Simulation summary

Crystal & Space group & Functional & Result \\
\hline
AuCu2PSe4 & #121 & DFT (r2SCAN) & zz component of the Se electric-field-gradient tensor in its principal axis system 41.0 ×10²¹ V/m²; asymmetry parameter of the electric field gradient at Se 0.15 \\
VTi2 & #11 & DFT (r2SCAN) & largest local spin moment inside an integration sphere 1.68 μ_B \\
CoCrO4·H2O & #15 & r2SCAN+U & atomic volume 10.8 A^3/atom \\
AlMoMn2 & #225 & DFT (r2SCAN) & real part of the dielectric function at 633 nm 8.9; imaginary part of the dielectric function at 633 nm 18 \\